Computed values

With PBE0, we obtain for GaAl3O6 (R-3) (R-3 chemical order, 12% hetero-pairs) (remark: doubtful: it includes the strain energy of another functional's geometry) an energy difference ΔE with respect to the R3 ordered configuration of 1.025 meV per atom.